With r²SCAN+rVV10, we obtain for a film of LaRu2(111) (Fd-3m) on MoTe2(0001) (P63/mmc) (remark: this method failed a lab check: work of separation) an interface separation energy of 1.12 J/m².

With r2SCAN, we obtain for low-cristobalite GaPO4 a density of 3.27 g cm⁻³, an energy above the lowest-energy combination of other phases of 8 meV atom⁻¹ and a crystal binding energy relative to isolated atoms of 5.24 eV/atom. In experiments on it, the density is 3.26 g/cm³ (orthorhombic (pseudotetragonal), metastable modification, X-ray density).

With r²SCAN with HSE06 band edges, we obtain for AlPd on amorphous Al2O3 (remark: a learned potential made the glass; doubtful) a Schottky barrier Φp of 4.24 eV.

Calculations on a Ga3Be/amorphous ZrO2 stack with r²SCAN with HSE06 band edges (remark: a learned potential made the glass; doubtful) yield a Schottky barrier Φp of 3.98 eV.

Calculations on the KAuO2(010) (Pmmm)/InP(100) (F-43m) heterojunction with r²SCAN+rVV10 with HSE06 band edges yield a barrier height for holes going from the film to the substrate of -1.87 eV and a barrier height for electrons going from the substrate to the film of -0.357 eV.

With r²SCAN+rVV10, we obtain for R-3m Y2C(0001) on Fm-3m Li2O(111) a minimum interfacial distance of 3.67 Å and an interface dipole potential of 1.14 eV.

With r²SCAN+rVV10 with HSE06 band edges, we obtain for the 2D heterostructure CaI2/Mo0.5W0.5Te2 (remark: this method failed a lab check: barrier for holes) a barrier height for holes going from the bottom layer to the top layer of 2.21 eV.

With HSE06, we obtain for Y3NbO7 (space group C2221) a calculated band-gap energy of 4.41 eV.

Calculations on Mo(110) (Im-3m) on top of Cu3NbSe4(100) (P-43m) with r²SCAN+rVV10 with HSE06 band edges (remark: this method failed a lab check: a barrier's change between two metals on one substrate) yield a Schottky barrier Φn of 1.00 eV and a Schottky barrier Φp of 1.14 eV.

With r²SCAN+rVV10 with HSE06 band edges, we obtain for HfS3 on InSe a barrier height for electrons going from the bottom layer to the top layer of -0.538 eV.

With r²SCAN+rVV10, we obtain for Fm-3m Ag(110) on P3121 AlAsO4(10-12), fit 4 a minimum interfacial distance of 2.18 Å.

With r²SCAN+rVV10 with HSE06 band edges, we obtain for ZrSi2(010) (Cmcm) on top of Ba2ZnO3(001) (C2/c) (remark: this method failed a lab check: a barrier's change between two metals on one substrate) a Schottky barrier Φn of 1.11 eV and a Schottky barrier Φp of 3.36 eV.

Calculations on Fd-3m YPt2(110) on Pnma GdAlO3(001) with r²SCAN+rVV10 yield a minimum interfacial distance of 2.17 Å and an interface dipole potential of 0.279 eV.

With r²SCAN+rVV10, we obtain for a film of AlN(0001)A (P63mc) on GaS(0001) (P63/mmc) an interface separation energy of 0.994 J/m², a minimum interfacial distance of 1.94 Å and an interface dipole potential of -0.325 eV.

With r²SCAN+rVV10 with HSE06 band edges, we obtain for the SiO2(001) (I-42d)/TmN(100) (Fm-3m) heterojunction (remark: 4f levels left out) a barrier height for holes going from the film to the substrate of -3.45 eV and a barrier height for electrons going from the substrate to the film of 3.45 eV.

Calculations on a film of LiZnN(110) (F-43m) on Si(111) (Fd-3m) with r²SCAN+rVV10 yield an interface separation energy of 2.28 J/m², a minimum interfacial distance of 1.78 Å and an interface dipole potential of -2.44 eV.